First-principles data

When N_i (q = 0) in tetragonal ordered LaZn2In0.5Ga1.5 (P-4m2, tetragonal) (30-atom supercell, referenced to the pure elements) is calculated with BEEF-vdW (remark: doubtful: it includes the strain energy of another functional's geometry), the E_f is 0.57 eV.
We ran r2SCAN on Mg_Ba (q = 0) in rhombohedral Ba2Mg3Al (R-3m, rhombohedral) (24-atom supercell, referenced to the pure elements) and found that its E_f is 0.92 eV.
We ran r2SCAN on In_i (q = 0) in rhombohedral CsYIn2Br6 (R3, rhombohedral) (30-atom supercell, referenced to the pure elements) and found that its E_f is 1.84 eV.
We ran MACE-MPA-0 (machine-learned potential) on In_Ba (q = 0) (site 1 of 3) in monoclinic Ba4In2O (P21/m, monoclinic) (28-atom supercell, referenced to the pure elements) and found that its E_f is 1.22 eV.